Simulation summary

According to HSE06 hybrid DFT, Cd3AlGa2Bi3Te3 (space group Cm, monoclinic) has a volume of 34 Å³/atom.
At the LAK level, a P-for-Se substitution (next to 1 Sb and 2 Y) in K2YSbSe4 (space group P2/m, monoclinic) (1 in 16) (remark: doubtful: it includes the strain energy of another functional's geometry) shows a substitution energy of 2.2 eV.
At the r2SCAN meta-GGA level, the YTi2Ga2 (100) surface (space group I4/mmm, tetragonal) (8.0 Å film) shows a work function of 3.7 eV.
According to MS-B86bl, Ge substituting for Al (site 2 of 2) in D022 NbAl3 (space group I4/mmm) (1 in 27) has a density of states within about 0.4 eV of the Fermi level of 0.173 states/eV per atom.